First-principles data

[r2SCAN] Nb3Mo3PtAl [R3], neutral Mo-on-Nb antisite defect, calculated in a cell of 32 atoms: density of states within about 0.4 eV of the Fermi level = 1.005 states/eV per atom
[r2SCAN] RuI3 [P63/mcm], Fe substituting for Ru, 1 of 6 replaced (remark: doubtful: the cells may be in different spin or electronic states, so their differences needn't come from the stated change): density of states within about 0.4 eV of the Fermi level = 0.636 states/eV per atom
[PBEsol] In2ZnN [Cmcm]: density of states within about 0.4 eV of the Fermi level = 0.241 states/eV per atom
[rev-vdW-DF2] luzonite (Cu3AsS4), In substituting for As, 1 of 4 replaced: density of states within about 0.4 eV of the Fermi level = 0.403 states/eV per atom
[HISS] ordered Zr0.375Ti0.625N [F222], B substituting for N (site 2 of 5), 1 of 16 replaced: density of states within about 0.4 eV of the Fermi level = 0.309 states/eV per atom
[r2SCAN] Fe3Pd5 [P4/mmm]: density of states within about 0.4 eV of the Fermi level = 0.638 states/eV per atom, spin polarisation near the Fermi level = -59.50 %, largest spin moment on one atom = 3.256 μB
[rMS-RPBEl] Ca2AuAg [Fm-3m], Cu substituting for Au, 1 of 8 replaced: density of states within about 0.4 eV of the Fermi level = 0.609 states/eV per atom
[optB88-vdW] Hf2TiGe2 [P4/mbm], neutral C interstitial, 30-atom cell: density of states within about 0.4 eV of the Fermi level = 0.667 states/eV per atom
[PBEsol] Sr2NiSi3 [Pmm2]: density of states within about 0.4 eV of the Fermi level = 0.432 states/eV per atom
[r²SCAN+rVV10] CrIr3 [Pm-3m], Si substituting for Cr, 1 in 8: density of states within about 0.4 eV of the Fermi level = 0.680 states/eV per atom, spin polarisation near the Fermi level = 31.83 %, largest spin moment on one atom = 2.462 μB
[MGGAC] monoclinic Pt3Si, Sb substituting for Si, 1 of 8 replaced: density of states within about 0.4 eV of the Fermi level = 0.296 states/eV per atom
[r2SCAN] Mg3NbCo8 [P3m1], Cd substituting for Mg (next to 12 Co, 3 Mg and 1 Nb), 1 of 9 replaced: density of states within about 0.4 eV of the Fermi level = 0.842 states/eV per atom, spin polarisation near the Fermi level = -48.96 %, net spin moment of the cell = 37.03 μB, largest spin moment on one atom = 1.863 μB
[HISS] Ti4Nb3N7 [C2/m], neutral C interstitial, calculated in a cell of 42 atoms: density of states within about 0.4 eV of the Fermi level = 0.255 states/eV per atom
[r2SCAN] Sc2Al [P63/mmc], In substituting for Al, x_In = 8.33%: density of states within about 0.4 eV of the Fermi level = 1.023 states/eV per atom
[rMS-RPBEl] Sc5Pd2As [Fmmm], neutral As monovacancy, calculated in a cell of 32 atoms: density of states within about 0.4 eV of the Fermi level = 0.906 states/eV per atom
[HSE06] Sc6MoAs2 [P-62m]: density of states within about 0.4 eV of the Fermi level = 0.414 states/eV per atom